LDA against the same mixture relaxed again predicts that Fe2TaSi (Fm-3m) (compare: mixture) has an energy in LDA above the mixture of its competing phases of 9 meV per atom.